Crystal  Symmetry  Functional  Bulk modulus B_0 [GPa]
lithium nickel silicide Li5Ni2Si2  P-3m1, no. 164  r2SCAN  49